At the DFT-LDA level, Zn-Hf co-doped wurtzite Al₀.₆₇Sc₀.₃₃N with 4.17% Zn and 4.17% Hf on the cation sites (zero stress, one Al₂₈Sc₁₆Hf₂Zn₂N₄₈ special quasirandom structure (SQS)) (remark: not checked against measurements) shows a unit-cell edge length a of 3.277 Å and a unit-cell parameter c of 4.909 Å. At the DFT-LDA level, Nd-doped rutile TiO₂ with 2 Nd replacing Ti and 1 O vacancy per 8 formula units (lowest-energy config. found, stress = 0, SG P1, ideal rutile axes, a ≤ b) (remark: not checked against measurements; the rutile cell is partly reconstructed) shows a unit-cell edge length a of 5.004 Å, a lattice parameter b of 5.023 Å, a c-axis length of 3.008 Å, a V per formula unit of 36.80 Å³ and a largest deviation of α, β or γ from 90° of 12.5 deg.